DFT results

1. Cu$_{4}$TiTe$_{4}$ (copper titanium telluride) [I$\bar{4}$2m]: HISS electron band mass 0.67 m0